DFT results

silicon, In_Si-Zn_Si pair, M_tot = 1 μ_B at q = 0, M_tot = 0 μ_B at q = -1
functional: DFT-HSE06
remark: such energies were too low in their lab check
vertical emission energy for radiative capture of an electron by the defect in charge state 0: 0.84 eV
vertical absorption energy for exciting an electron from the defect at charge -1 to the conduction band: 0.93 eV
vertical photoluminescence energy for hole capture at charge -1: 0.21 eV
optical ionization energy (vertical) for hole detrapping from charge 0: 0.30 eV

HZO [#7], La_Hf, M_tot = 2 μ_B at q = +1, M_tot = 1 μ_B at q = 0
functional: HISS
remark: the same atoms are lower as another defect; such values missed their lab check
vertical emission energy for radiative capture of an electron by the defect in charge state +1: 3.96 eV

β-silicon nitride [#176], Va_N-H_i pair, N site with Si coordination number 3 and average bond distance 1.73 Å, supercell moment 1 μB for charge +1, 0 μB for charge 0, metastable atomic arrangement for charge +1
functional: DD-r2SCAN
remark: one charge is never the lowest (negative U); such values missed their lab check
vertical emission energy for radiative capture of an electron by the defect in charge state +1: 3.71 eV
optical ionization energy (vertical) for hole detrapping from charge +1: 3.24 eV

rutile TiO2 [P42/mnm], Ir on Ti's site, net spin 3 μB at charge +2 and 2 μB at charge +1
functional: DD-r2SCAN
remark: depends on the cell's size; such values missed their lab check
vertical emission energy for radiative capture of an electron by the defect in charge state +2: 1.53 eV
vertical absorption energy for exciting an electron from the defect at charge +1 to the conduction band: 3.18 eV

4H-SiC [P63mc], Mg on Si's site next to interstitial C, on the quasi-cubic site of Si, net spin 1 μB at charge +1 and 0 μB at charge 0, in a metastable form at charge +1
functional: HISS
remark: such values missed their lab check
vertical emission energy for radiative capture of an electron by the defect in charge state +1: 2.73 eV
vertical absorption energy for exciting an electron from the defect at charge 0 to the conduction band: 3.63 eV
optical ionization energy (vertical) for hole detrapping from charge +1: 0.95 eV

monoclinic gallium oxide, Na_Ga, Ga site surrounded by 6 O atoms averaging 2.00 Å away, m_tot(q = +1) = 1 μB, m_tot(q = 0) = 0 μB
functional: DFT-HSE06
remark: such energies were too low in their lab check
vertical emission energy for radiative capture of an electron by the defect in charge state +1: 1.97 eV

carbon [#227], Cd_C, M_tot = 1 μ_B at q = -1, M_tot = 0 μ_B at q = -2
functional: DFT-HSE06
remark: such energies were too low in their lab check
vertical emission energy for radiative capture of an electron by the defect in charge state -1: 1.71 eV
vertical absorption energy for exciting an electron from the defect at charge -2 to the conduction band: 1.92 eV
vertical photoluminescence energy for hole capture at charge -2: 3.37 eV
optical ionization energy (vertical) for hole detrapping from charge -1: 3.59 eV

bixbyite yttrium oxide, N_O, M_tot = 1 μ_B at q = +2, M_tot = 0 μ_B at q = +1
functional: HISS
remark: one charge is never the lowest (negative U); the spin is unsure; such values missed their lab check
vertical emission energy for radiative capture of an electron by the defect in charge state +2: 2.41 eV
vertical absorption energy for exciting an electron from the defect at charge +1 to the conduction band: 5.17 eV

monoclinic hafnium oxide [#14], In_Hf-H_i pair, N↑ − N↓ equivalent to 1 μB at q = -1 and 0 μB at q = -2, higher-lying local minimum at q = -1
functional: DFT-r2SCAN
remark: one charge is never the lowest (negative U); the pair isn't bound at some charges; the host also self-traps holes; such energies were too low in their lab check
vertical photoluminescence energy for hole capture at charge -2: 0.68 eV
optical ionization energy (vertical) for hole detrapping from charge -1: 4.25 eV

IGZO [#10], Sn_Ga-Va_Zn pair, no cation disorder, net spin moment per supercell 1 μB in charge state 0 and 0 μB in charge state -1
functional: DFT-HSE06
remark: one charge is never the lowest (negative U); such energies were too low in their lab check
vertical emission energy for radiative capture of an electron by the defect in charge state 0: 1.03 eV
vertical absorption energy for exciting an electron from the defect at charge -1 to the conduction band: 2.93 eV
vertical photoluminescence energy for hole capture at charge -1: 0.09 eV
optical ionization energy (vertical) for hole detrapping from charge 0: 1.99 eV

A-lanthanum oxide, C_O, N↑ − N↓ equivalent to 1 μB at q = +5 and 0 μB at q = +4, higher-lying local minimum at q = +4
functional: DFT-r2SCAN
remark: one charge is never the lowest (negative U); an unsure charge correction; such energies were too low in their lab check
vertical emission energy for radiative capture of an electron by the defect in charge state +5: 1.12 eV
vertical absorption energy for exciting an electron from the defect at charge +4 to the conduction band: 4.02 eV

zinc oxide, Ag_Zn-Va_Zn pair, M_tot = 1 μ_B at q = 0, M_tot = 0 μ_B at q = -1
functional: DFT-r2SCAN
remark: depends on the cell's size; such energies were too low in their lab check
vertical emission energy for radiative capture of an electron by the defect in charge state 0: 0.88 eV
optical ionization energy (vertical) for hole detrapping from charge 0: 0.38 eV